[DFT (r2SCAN)] Y2VIrRh2 (C2/m): average distance between Ir and its 12 nearest neighbours = 2.897 angstrom, average distance between Rh and its 12 nearest neighbours = 2.898 angstrom
[DFT (PBEsol)] Cr4Co3IrC2 (Cm): average distance between Ir and its 12 nearest neighbours = 2.606 angstrom, average distance between Co and its 12 nearest neighbours = 2.584 angstrom
[DFT (PBEsol)] Fe5Ni4Ir2Ga (P1): average distance between Ir and its 12 nearest neighbours = 2.557 angstrom
[DFT (PBEsol)] Ti4Co5Ir3 (Pm): average distance between Ir and its 12 nearest neighbours = 2.619 angstrom, average distance between Co and its 12 nearest neighbours = 2.607 angstrom
[DFT (r2SCAN)] V3Ni2Ir (C2/m): average distance between Ir and its 12 nearest neighbours = 2.611 angstrom, average distance between Ni and its 12 nearest neighbours = 2.586 angstrom
[DFT (PBEsol)] Ru2Ir2Co5Pt (C2/m): average distance between Ir and its 12 nearest neighbours = 2.594 angstrom
[DFT (PBEsol)] Ru2IrRhCo5Pt (Cm): average distance between Ir and its 12 nearest neighbours = 2.593 angstrom, average distance between Rh and its 12 nearest neighbours = 2.590 angstrom